1. isolated neutral P–Rb diatomic system, most stable electronic state found, E = 0 for the dissociated atoms: scalar-relativistic MP2 (remark: not checked against measurements) interatomic potential at 0.5 Å 1134.0 eV, interatomic potential at 0.6 Å 637.6 eV, interatomic potential at 0.7 Å 389.6 eV, interatomic potential at 0.8 Å 256.0 eV, interatomic potential at 0.9 Å 175.0 eV, interatomic potential at 1 Å 119.0 eV